compound; symmetry; case; theory; result
Cs2U(PO4)2; P-3m1, #164; -; r²SCAN+U; magnetic moment per atom 0.15 μB per atom
Ca3Ag8Bi; R3m, #160; -; r²SCAN; "imaginary part of the interband dielectric function at 3 eV 7.1; imaginary part of the interband dielectric function at 5 eV 4.0"
Na2In2Se3S; C2, #5; -; r²SCAN+rVV10; "electric field gradient V_zz at Na 1.03 ×10²¹ V/m²; EFG asymmetry (Na) 0.32; absolute value of the nuclear quadrupole coupling constant of sodium 2.60 MHz; highest-frequency Na NQR line 1.32 MHz; electric field gradient V_zz at In 6.29 ×10²¹ V/m²; EFG asymmetry (In) 0.14"
Y4Ir2Cu; R-3m; 193Ir Mössbauer spectrum; r²SCAN; iridium isomer shift referenced to metallic iridium 2.36 mm/s
Na2Lu2B2TeO10; P2_1/c, #14; -; r²SCAN; "avg. Bader vol. (Na) 8.6 Å3; avg. Bader vol. (Lu) 11.8 Å3; avg. Bader vol. (B) 1.5 Å3; avg. Bader vol. (Te) 8.4 Å3; avg. Bader vol. (O) 14.6 Å3"
Li2HfN2; P-3m1; -; r²SCAN; "energy above hull (E_hull) 0.0 meV/atom; energy of cohesion 5.18 eV/atom; mass density 7.41 g/cc; ΔH_f (incl. SOC) -1.356 eV/atom"
Na2NiPoO6; P-31c; -; r²SCAN+U; enthalpy of formation -1.21 eV/atom
ZnCl6; P-1, #2; -; r²SCAN+rVV10; "electric field gradient V_zz at Zn 6.49 ×10²¹ V/m²; EFG asymmetry (Zn) 0.20; absolute value of the nuclear quadrupole coupling constant of zinc 19.2 MHz; highest-frequency Zn NQR line 5.70 MHz"
BaMgAgSn2; I-4m2, #119; -; r²SCAN; "Drude plasma energy ħΩ_p 3.92 eV; RMS Fermi velocity 8.06 ×10⁵ m/s; product of resistivity and mean free path 26.2 ×10⁻¹⁶ Ω m²; minimum unscreened plasma frequency 3.29 eV; plasma frequency along the direction where it is highest 4.20 eV; resistivity × MFP along the best axis 23.6 ×10⁻¹⁶ Ω m²"
Hg3OCl4; P2_13, #198; -; HSE; calculated band gap 2.77 eV
GdP5; P2_1/m, #11; -; r²SCAN shifted to the HSE06 gap; "RI (long-wavelength limit) 3.31; optical permittivity ε_opt 11.0; refractive index at a wavelength of 589 nm 3.74; Δn(λ → ∞) 0.149; refractive-index anisotropy at 589 nm 0.382; direct-transition absorption onset at α = 1 × 10⁴ cm⁻¹ 1.37 eV"
Ca3Au3Zn2; Cmcm, #63; -; r²SCAN; N(E_F) including spin-orbit coupling 0.45 per eV per atom
Fe(SO4)2; C2/m, #12; -; r²SCAN + spin-orbit coupling; "MAE per unit volume 0.95 MJ/m³; MCA energy 0.82 meV per magnetic atom"
Zr5TaSb2; I4/mcm, #140; -; r²SCAN; "Drude plasma energy ħΩ_p 2.87 eV; RMS Fermi velocity 2.74 ×10⁵ m/s; product of resistivity and mean free path 19.2 ×10⁻¹⁶ Ω m²; minimum unscreened plasma frequency 1.79 eV; plasma frequency along the direction where it is highest 4.27 eV; resistivity × MFP along the best axis 9.08 ×10⁻¹⁶ Ω m²"
Y3IrGe3; C2/m, #12; -; r²SCAN; "colour parameter L* 70; CIELAB red-green coordinate a* 0.00; b* value -1; C* value in CIELAB color space 1"
Fe5Co3; Immm, #71; -; r²SCAN; electronic DOS at the Fermi energy 0.32 per eV per atom